Crystal, Case, Method, "Distance from the Br atom to its nearest neighbour, Ti (charge +1) [Å]", Displacement of the Br atom from the lattice site (charge +1) [Å], "Distance from the Br atom to its nearest neighbour, Ti (charge 0) [Å]", Displacement of the Br atom from the lattice site (charge 0) [Å]
anatase TiO2, bromine replacing oxygen (Br_O), DD-RSH-CAM, 2.40, 0.78, 2.40, 0.76